DFT results

Ag5NiSn2 [No. 25], at 9 GPa by LDA -> lattice constant a 4.514 Å, lattice constant b 5.565 Å, lattice constant c 4.980 Å, density 11.09 g/cm³, mean distance to the nearest neighbour 2.720 Å, shortest distance from Sn to its first shell of neighbours 2.660 Å
HfZrMo2O8 [No. 21] by PBE -> density of states within about 0.4 eV of the Fermi level 0.339 states/eV per atom, spin polarisation near the Fermi level 74.61 %, largest spin moment on one atom 1.556 μB